Simulation summary

CaMnF6 (R-3), neutral Mn interstitial, 32-atom cell; vdW-DF-cx; total spin magnetic moment of the cell 19 Bohr magnetons; largest local spin magnetic moment μ_spin 4.382 Bohr magnetons
ZnSiO3 (Ibam, orthorhombic), Nb dopant on a Zn site, 12.5% Nb; HSE06 hybrid DFT (remark: doubtful); total spin magnetic moment of the cell 3 Bohr magnetons